Computed values

Q: What does HSE06 give for NaCd7O8 (Fmmm) (close pair)?
A: The N(E) within ~0.4 eV of E_F is 0.494 states/eV per atom.

Q: What does r2SCAN+D3(BJ)-ATM give for In5NP4 (R3m, rhombohedral)?
A: The cell volume per atom is 23.4 Å3/atom.

Q: What does SCAN+rVV10 give for a nanosheet of MnMg2I6 (P-31m, trigonal) (1-layer-thick film)?
A: The cleaving energy is 0.16 J/m2.

Task: estimate the PET-MAD-S 1.6 (machine-learned potential) result for the (100) Al5Zn2Ba surface (Immm, orthorhombic) (8.5 Å thin film).
Answer: specific surface energy 0.71 J/m2

Task: estimate the MACE-MPA-0 (machine-learned potential) result for Co3PdNi (Cmcm).
Answer: cell volume per atom 12.0 Å3/atom

Q: What does r2SCAN give for a Zr atom occupying a Ti lattice site in Ni3Ti2Si4 (P-3m1, trigonal) (1/8 substitution)?
A: The lattice parameter a is 3.812 Å, the unit cell dimension c is 10.17 Å, the average nearest-neighbor distance at the 3-coordinate dopant site is 2.477 Å and the per-atom volume change ΔV/V_0 is 1.220 %.

Q: What does r2SCAN+D3(BJ) give for a nanosheet of Ni3IrSe8 (P-3m1, trigonal) (3 layers thick)?
A: The work function φ is 5.35 eV.

Q: What does r2SCAN+D3(BJ)-ATM give for neutral interstitial O in ordered Hg0.5Zn0.5Se (P-4m2, tetragonal) (pure-element reservoirs, 32-atom supercell) (remark: doubtful: it includes the strain energy of another functional's geometry)?
A: The defect formation energy is -0.05 eV.